Calculated properties

At the HSE06 hybrid DFT level, Au2Ag8InSb (gold silver indium antimonide) (#12) (P = 2.5 GPa) shows a calculated energy band gap of 0.00 eV.
At the r2SCANh level, CaGeO3 (#63) shows a calculated energy band gap of 4.37 eV.
At the HSEsol level, KAg2PSe4 (I-42m) shows a calculated energy band gap of 1.37 eV.
Experiment gives unstrained Ga2S3 (Cc) a band gap of 3.2 eV. At the DD-r2SCANH level, hexagonal Ga2S3 (#169) (biaxially strained by -1% in the (0001) plane) shows a calculated energy band gap of 3.51 eV.